Simulation summary

compound; space group; functional; elastic tensor component C33 [GPa]; elastic tensor component C44 [GPa]; polycrystalline Poisson's ratio ν (Hill average); v_L (polycrystal) [km s⁻¹]; speed of sound (shear waves, polycrystal) [km s⁻¹]; elastic-constant Debye temperature T_D [K]
Zr3ZnIn2; P4/mmm; SG4; 151.1; 81.91; 0.289; 4.745; 2.585; 315.5
BaPtN; P42/mmc; DFT (r2SCAN); 128.1; 33.20; 0.311; 4.179; 2.188; 264.3